DFT results

Formula, Space group, Method, Remark, Result
the gas-phase dissociative electron attachment e⁻ + ZrCpBr2 → ZrCpBr + Br⁻, -, ωB97M-V//ωB97X-D3(BJ), not checked against measurements, reaction threshold energy from thermochemistry at 0 K 1.19 eV
Os2Al3, I4/mmm, RPBE + Boltzmann transport, the same calculation in r2SCAN missed its lab check, "λa at 295 K, electron mean free path from (ρλ)_a/ρph,a 10.6 nm; electron mean free path in the c direction at 295 K, as the ρλ product over the electron-phonon resistivity 8.32 nm; current-weighted average electronic mean free path in the a direction at 295 K 12.5 nm; electron mean free path along [001], weighted by contribution to the current, at 295 K 8.32 nm"
SiBrN(CH3)2* → SiN(CH3)2* + Br* on the Si-terminated tetragonal MoSi2(112) surface, -, rev-vdW-DF2, this method missed its lab check, Ea from the adsorbed reactant 0.27 eV
"Hf single atom + 2 V_S (adjacent, both top layer) in free-standing 1H-MoS2 monolayer", -, HSE06+rVV10 on r²SCAN+rVV10 geometries, the same calculation in r2SCAN+rVV10 missed its lab check, "E_bind at the most favourable binding site, free-atom reference, positive when bound 7.38 eV; transition-state energy relative to the isolated atom, for passage through the sheet -3.30 eV; energy relative to an adatom on the pristine sheet at its deepest site -4.75 eV; energy at the through-sheet saddle point with respect to an adatom on the defect-free sheet -0.67 eV"